Computed values

Compound  Space group  System  Method  Result
CaCu2O3  Cmmm  -  HSEsol  heat of formation -1.50 eV/atom
Pb9Mn3O16  P-4n2  -  r2SCAN  density 8.39 g/cm³; decomposition energy (negative if stable) 31 meV/atom; crystal binding energy relative to isolated atoms 4.35 eV/atom
FeO6V2  C2/c, no. 15  -  r2SCANh  theoretical electronic band gap 0.98 eV
CaN3Zr2  C2/m, no. 12  -  r2SCAN  heat of formation -1.82 eV/atom
Pt6AsTe3  R3m  -  r2SCAN  heat of formation -0.28 eV/atom
Bi3Rh3O11  P-3m1  (10-11) surface  r2SCAN  γ_surf 0.90 J/m²
InS  P31m, no. 157  carriers: holes  HSE06  HSE06 hole effective mass along the lightest direction 0.61 m₀; m_h* in the heaviest direction (HSE06) 1.73 m₀; assured hole density-of-states effective mass (HSE06) 2.89 m₀; hole Fermi surface complexity factor (HSE06) 4.6; assured hole Fermi surface complexity factor (HSE06) 3.8; minimum vertical separation between the two highest valence bands near the VBM (HSE06) 0.52 eV
ordered In1.875Al0.125O3  Aea2, no. 41  -  HSE06  theoretical minimum direct band gap 2.34 eV
HfNTa  P3m1, no. 156  -  r2SCAN, harmonic  r2SCAN-calculated lowest optical vibrational frequency at Γ (minus sign for imaginary modes) 106 cm-1; r2SCAN maximum zone-center phonon frequency without the nonanalytic correction 530 cm-1; ω_min at cell-doubling q-points (r2SCAN, negative if imaginary) 75 cm-1; largest-magnitude imaginary frequency in the r2SCAN phonon spectrum (shown as negative, 0 if none) 0 cm-1; maximum phonon energy ħω_max (r²SCAN) 562 cm-1; mode-averaged phonon frequency ω_avg from the r2SCAN meta-GGA 273 cm-1
Fr2SiO3  C2/m  (11-1) surface  PBEsol  IP 3.76 eV
(10-17) Ga2N2Yb surface  P6_3/mmc, no. 194  -  r2SCAN  γ_surf 1.69 J/m²
Y4CN  Imma  -  r2SCAN  atomic volume 21.9 Å³/atom
La2N2Ni  I4/mmm, no. 139  -  r2SCAN  net magnetic moment μ 0.00 μ_B/atom
AsCs3Te4  Pnma, no. 62  -  r2SCANh  heat of formation -0.84 eV/atom
FLiMg2N3Ta  Amm2, no. 38  -  r2SCAN, of the electrons alone, at long wavelengths  linear birefringence 0.160; refractive index (RI) 2.601
NiBe5  F-43m  -  r2SCAN  heat of formation -0.24 eV/atom